Computed values

beta-Ga2O3 (C2/m), Li on Ga's site next to a vacancy of O, charge -1, spin 1/2, on the O site with 3 Ga at a mean 1.91 Å and the Ga site with 6 O at a mean 2.00 Å, about C1 symmetry, nucleus: O with 3 Ga at 1.85 to 1.91 Å, 3.45 Å from the atom with the most spin / DD-PBE0 on HSE06 geometries (remark: this charge is never the stable one) / Fermi contact hyperfine coupling a_iso of ¹⁷O -14.2 MHz / uniaxial hyperfine constant b of the oxygen-17 nucleus (A∥ = a + 2b) -2.23 MHz / nuclear quadrupole coupling constant of ¹⁷O 6.87 MHz / Voronoi spin population of the atom 0.018 electrons
diamond (Fd-3m) with Bi on 3.12% of the C sites (5.5×10²¹ cm⁻³), periodic array of neutral dopants, at the undoped r2SCAN lattice / r2SCAN (remark: not checked against measurements) / theoretical strain-induced band-gap shift (dopant lattice strain only) -0.273 eV
the aqueous equilibrium [Sn(C3H2O4)(H2O)2] + C3H2O4²⁻ ⇌ [Sn(C3H2O4)2]²⁻ + 2 H2O, ligand, in any protonation state: malonate / LC-ωPBE-D3(BJ)/SMD//B3LYP-D4 with no outer waters (remark: the same calculation in ωB97M-V/SMD missed its lab check; the method's mean absolute error on like measurements is 10.4 log units) / log10 of the complex formation constant at 25 °C 11.9
orthorhombic SiTi (Pnma), (1 1 0)-oriented surface, FeB structure type (b < c < a), 15.9 Å thick slab, (1×1) relaxation cell, cut at a 0.47 Å interlayer gap, symmetric Ti termination, Ti site at a depth of 0.93 Å below the outermost atom / r2SCAN / out-of-plane displacement Δz from the bulk site (positive outward) -0.10 Å / lateral atomic relaxation from the bulk-truncated position 0.01 Å / QTAIM atomic charge 1.24 e / minimum Ti-Si distance 2.515 Å
perovskite SrZrO3 with 2 Nd for Sr and 1 Sr vacancy in 8 formula units, lowest arrangement found, stress-free, space group Pm / r2SCAN+rVV10 (remark: not checked against measurements) / maximum O displacement from the ideal position 0.59 Å
amorphous In-Zn-O with In:Zn = 1:3, Zn atom (bonded to 4 O; 3.46 Å from the defect) at interstitial H (charge -1; as H on metal; nearest metals Zn at 1.5 Å, Zn at 1.8 Å, Zn at 2.1 Å, Zn at 2.7 Å and Zn at 3.1 Å) / HSE06 on r2SCAN geometries (remark: such values missed their lab check; a learned potential made the glass; usually not the lowest form at this charge) / QCC C_Q for Zn-67 -18.5 MHz
α-cristobalite SiO₂(101) with a single-silanol density of 4.9 nm⁻², band of the rock of CH3 bonded to C (mixed with the rock of CH2 bonded to C and O; the 3rd highest in wavenumber of 3 such; one mode per cell) at the reacting site after the step O-H* + SiMe3(OEt) → O-SiMe2(OEt)* + CH4, supercell cross-section 1.6 nm² / PBEsol (remark: not checked against measurements; the product may have lower forms) / absolute IR intensity A per cell (E-field perpendicular to the surface) 0.5 km/mol
orthorhombic Ni₂Si (Pnma), Be interstitial defect (Beᵢ) / PBEsol on r2SCAN geometries (remark: not checked against measurements) / Be defect formation energy (reference: elemental bulk Be) 2.16 eV